Computed values

At the HSE06 level, an In vacancy near the interface of pseudomorphic In0.5Ga0.5As on InP(001) (6.7 Å into the InP from interface 1, at a site bonded to 4 P) (remark: one site in one model; one charge is only metastable; the defect moves or rebonds away from this site; not converged with the cell's size; this method missed its lab check) shows a vertical transition level relative to the valence band maximum of In₀.₅Ga₀.₅As, q = 0 → -1 of 0.98 eV, a relaxation energy after the vertical transition from charge 0 to -1 of 0.20 eV, a vertical transition level relative to the valence band maximum of In₀.₅Ga₀.₅As, q = -1 → 0 of 0.56 eV, a relaxation energy after the vertical transition from charge -1 to 0 of 0.22 eV and an offset ΔQ of the potential energy minima in the configuration coordinate diagram, 0/-1 of 3.6 amu^½ Å.
According to r2SCAN on HSE06 geometries, the V_Ga–As_Ga center in cubic GaAs (charge -2, spin 1/2, about Cs symmetry, nucleus: As with 2 Ga at 2.47 Å and 1 As at 2.50 Å, 4.36 Å from the atom with the most spin) has a CQ(⁷⁵As) of 156 MHz and an integrated spin magnetization in the atom's Voronoi volume of 0.115 electrons.